First-principles data

r²SCAN predicts that D1a WNi4 has a theoretical electronic band gap of 0.00 eV. GGA-PBEsol predicts that HfNi6Si6 in P6/mmm has a DOS within ~0.4 eV of EF of 0.539 states/eV per atom, an isotropic shear modulus μ (Hill approximation) of 95.05 GPa, a polycrystalline Young's modulus (Hill) of 245.9 GPa, an elastic stiffness constant C11 of 290.0 GPa, an elastic stiffness constant C12 of 144.5 GPa and an elastic stiffness constant C13 of 118.4 GPa. LDA+SOC gives Mn substituting for Mo (site 2 of 2) in β-MgMoO4 in C2/m (1 in 4) a net μ_spin per cell of 0.999 μB, a maximum site-projected spin moment of 0.725 μB and a largest orbital moment magnitude on any atom of 0.029 μB. r²SCAN gives CaCuO2 in Cmcm a unit-cell edge length a of 3.310 angstrom, a unit-cell parameter b of 15.69 angstrom and a unit cell dimension c of 3.839 angstrom. r²SCAN gives a (100) slab of copper(II) tantalate in P-1 (3.6 Å thick film) (remark: not the ground state) a net spin moment of 0.11 Bohr magnetons per atom. HSE predicts that Ge substituting for P (next to 8 K and 3 Rb) in RbK5P2 in P3m1 (1 in 6) has a theoretical energy gap between occupied and unoccupied states of 0.169 eV, a net μ_spin per cell of 1 μB and a maximum site-projected spin moment of 0.271 μB. HISS+SOC gives neutral interstitial Cd in Na2CdBr4 in Cmmm (28-atom host supercell) a theoretical max. energy gap near EF of 2.932 eV and a theoretical energy gap between occupied and unoccupied states of 1.583 eV. HISS gives a substitutional N impurity at the O site (6-fold site) in A-type yttrium oxide in P-3m1 (sublattice concentration 1/18) a theoretical energy gap between occupied and unoccupied states of 3.075 eV and a net μ_spin per cell of 1 μB. GGA-PBEsol gives neutral Ti on the Rh site in TiRhCo2 in P4/mmm (32-atom cell, chemical potentials of the pure elements) (remark: doubtful: the cells may be in different spin or electronic states, so their differences needn't come from the stated change) a formation enthalpy of 0.38 eV. GGA-PBEsol predicts that a substitutional Cu impurity at the Mo site (10-fold site) in MoAl4 in Cm (sublattice concentration 1/6) has a DOS within ~0.4 eV of EF of 0.334 states/eV per atom. r²SCAN gives Pd2Au2Ag3 in C2/m a unit-cell edge length a of 9.026 angstrom, a unit-cell parameter b of 4.078 angstrom, a unit cell dimension c of 6.374 angstrom, a density of 13.31 g/cm^3, an avg. NN distance rNN of 2.822 angstrom and a ∠(a, c) of the conventional cell of 98.32 deg. PET-OMat-S (machine-learned potential) gives a (100) slab of SrAu2Zn2 in P4/nmm (6.8 Å thick film) a surface formation energy of 0.62 J m⁻². r²SCAN gives RuRh2Co2Al5 in P2/m an enthalpy of formation of -0.86 eV per atom. MACE-MPA-0 (machine-learned potential) gives Ti8PbSi3N4 in R-3m an enthalpy of formation of -1.11 eV per atom. HSE gives a substitutional In impurity at the Sn site (site 1 of 2) in TiSn2PtSe8 in P3m1 (sublattice concentration 1/6) (remark: doubtful) a net μ_spin per cell of 0.500 μB and a maximum site-projected spin moment of 0.070 μB. LDA predicts that a neutral C interstitial in V6RhPd in Pm-3 (32-atom cell, chemical potentials of the pure elements) (remark: doubtful: it includes the strain energy of another functional's geometry) has a formation enthalpy of 0.79 eV. r2SCAN+SOC gives a substitutional Ba impurity at the Sr site in SrCa2Ga2 in I4/mmm (sublattice concentration 1/5) a DOS within ~0.4 eV of EF of 0.778 states/eV per atom. r2SCAN+D3(BJ)-ATM predicts that a substitutional F impurity at the O site in iridium oxide in Pa-3 (sublattice concentration 1/16) has a DOS within ~0.4 eV of EF of 0.591 states/eV per atom. vdW-DF-cx predicts that P substituting for O (4-fold site) in perovskite YGaO3 in Pnma (1 in 24) (remark: doubtful) has a theoretical max. energy gap near EF of 1.857 eV. r²SCAN gives ordered Sn0.25Si0.75Se2 in C2 a cell volume per atom of 28.1 Å³ per atom. rev-vdW-DF2 gives a neutral Se vacancy (site 3 of 3) in Cd4Se3Te in Pm (32-atom cell, from the pure elements) (remark: doubtful: it includes the strain energy of another functional's geometry) a formation enthalpy of 2.38 eV. r²SCAN predicts that a (110) slab of NbCrN in P4/nmm (10.6 Å thick film) has a DOS within ~0.2 eV of EF of 0.392 states/eV per atom. revTPSS gives a (001) slab of magnesium sulfide in P42/mnm (10.2 Å thick film) (remark: doubtful: it includes the strain energy of another functional's geometry) a surface formation energy of 0.65 J m⁻². PET-OMAD-S (machine-learned potential) predicts that Ag substituting for Zn (6-fold site) in Ca3PtZn8 in R-3m (1 in 32) has a ΔE_sub of -0.02 eV. GGA-PBEsol gives a (10-10) slab of Sc4IrCu2Al in R-3m (4.0 Å thick film) a DOS within ~0.2 eV of EF of 1.058 states/eV per atom. r2SCAN+rVV10 gives a substitutional As impurity at the S site (site 2 of 2) in Mo4S2SeTe5 in P3m1 (sublattice concentration 1/6) a unit-cell edge length a of 3.433 angstrom, a unit cell dimension c of 26.91 angstrom, a mean distance between the dopant and its 3 nearest neighbours of 2.552 angstrom and a ΔV_atom/V_atom of -0.426 %. GGA-PBEsol gives a (010) slab of Zr2Co2Al in Immm (13.0 Å thick film) a surface formation energy of 2.28 J m⁻². r²SCAN predicts that Ta2NbVN4 in P-6m2 has a unit-cell edge length a of 2.903 angstrom, a unit cell dimension c of 11.28 angstrom, a density of 11.34 g/cm^3, an avg. NN distance rNN of 2.178 angstrom and a smallest interatomic separation of 2.126 angstrom. HSE gives Cd5STe3Se in Pm a theoretical electronic band gap of 1.09 eV. r²SCAN gives Hg2Al3GaSe4 in Cm a theoretical electronic band gap of 1.74 eV. PET-OMAD-S (machine-learned potential) gives ordered In0.75Al0.25As in P3m1 an enthalpy of formation of -0.24 eV per atom. GGA-PBEsol predicts that a substitutional Y impurity at the W site in monoclinic tungsten diphosphide (sublattice concentration 1/12) has a ΔE_sub of 0.41 eV.